MnZnKBr₅ (C2/c) by r²SCAN+U+rVV10 shifted to the HSE06 gap => refractive index for 589 nm light polarised at an angle of 6° to the a-axis 1.87, refractive index along the b axis at 589 nm 1.88, principal refractive index at 589 nm (axis nearly normal to the ab plane) 1.91
Na₃TeCl₇ (Cm) by r²SCAN shifted to the HSE06 gap + SOC => n (λ = 589 nm, E at 25° to c) 1.95, refractive index for 589 nm light polarised at an angle of 14° to the a-axis 1.97, refractive index along the b axis at 589 nm 2.01
SrGe₂ (Pnma) by r²SCAN shifted to the HSE06 gap => refractive index along the a axis at 589 nm 4.62, refractive index along the b axis at 589 nm 4.59, refractive index at 589 nm for light polarized along c 5.06
Zn₃MgO₄ (Pmn2₁) by r²SCAN shifted to the HSE06 gap => refractive index along the a axis at 589 nm 1.89, refractive index along the b axis at 589 nm 1.89, refractive index at 589 nm for light polarized along c 1.90
MnCsGe₂Br₈ (P-1) by r²SCAN+U+rVV10 shifted to the HSE06 gap => refractive index at 589 nm nearly parallel to a* 1.81, 589 nm refractive index along an indicatrix axis inclined at 44° to b 1.93, n (λ = 589 nm, E at 45° to c) 2.05
PbScO(AsO4) (C2/c) by r²SCAN shifted to the HSE06 gap => refractive index at 589 nm nearly parallel to a* 1.99, refractive index along the b axis at 589 nm 2.06, n (λ = 589 nm, E at 8° to c) 2.06
Sn₂P₅O₁₅ (Pc) by r²SCAN shifted to the HSE06 gap => principal refractive index at 589 nm (axis nearly normal to the ab plane) 1.67, refractive index along the b axis at 589 nm 1.71, refractive index for 589 nm light polarised at an angle of 7° to the a-axis 1.77
Cr₂OCl₂ (Fddd) by r²SCAN+U shifted to the HSE06 gap => refractive index along the a axis at 589 nm 1.96, refractive index along the b axis at 589 nm 1.95, refractive index at 589 nm for light polarized along c 1.98
Th2NpN5 (C2/c) by r²SCAN shifted to the HSE06 gap + SOC => refractive index for 589 nm light polarised at an angle of 37° to the a-axis 3.26, refractive index along the b axis at 589 nm 3.36, n (λ = 589 nm, E at 17° to c) 3.47
(H₃O)FeMo₂O₈·2H₂O (P1) by r²SCAN+U+rVV10 shifted to the HSE06 gap => 589 nm refractive index along an indicatrix axis inclined at 31° to b 1.90, refractive index for 589 nm light polarised at an angle of 32° to the a-axis 1.94, n (λ = 589 nm, E at 28° to c) 2.02
Sn₃PO₄F₃ (R3) by r²SCAN shifted to the HSE06 gap => no(589 nm) 1.89, refractive index at 589 nm for light polarized along c 1.88
NaPH₂Se₂ (C2/m) by r²SCAN+rVV10 shifted to the HSE06 gap => refractive index along the b axis at 589 nm 1.94, refractive index for 589 nm light polarised at an angle of 35° to the a-axis 2.10, n (λ = 589 nm, E at 20° to c) 2.45
Ba₄AsPCl₂ (P2/m) by r²SCAN+rVV10 shifted to the HSE06 gap => refractive index along the b axis at 589 nm 2.68, refractive index along the a axis at 589 nm 2.68, index of refraction at 589 nm for light polarized perpendicular to the ab-plane 2.70
ThLi₂Sb₂ (P-3m1) by r²SCAN+rVV10 shifted to the HSE06 gap => no(589 nm) 4.34, refractive index at 589 nm for light polarized along c 3.61
RbIn5Br6 (C2/m) by r²SCAN+rVV10 shifted to the HSE06 gap => refractive index along the b axis at 589 nm 2.55, n (λ = 589 nm, E at 16° to c) 2.57, refractive index for 589 nm light polarised at an angle of 35° to the a-axis 2.58
GdVP₂O₈ (C2) by r²SCAN+U shifted to the HSE06 gap => refractive index along the b axis at 589 nm 1.75, n (λ = 589 nm, E at 30° to c) 1.78, refractive index for 589 nm light polarised at an angle of 33° to the a-axis 1.84